DFT results

r²SCAN predicts that a Zn atom (bonded to 5 O and 1 H; to 5 O without the defect; 1.71 Å from the defect) at interstitial H (charge -1; as H on metal; nearest metals Zn at 1.6 Å, Zn at 1.7 Å, Zn at 2.7 Å, Zn at 2.9 Å and Zn at 3.0 Å) in amorphous Ga-Zn-O with Ga:Zn = 1:5 (remark: such values missed their lab check; a learned potential made the glass; usually not the lowest form at this charge; includes a lasting rearrangement of the glass) has a C_Q (e²qQ/h) of ⁶⁷Zn of -12.4 MHz and a η_Q of 0.66.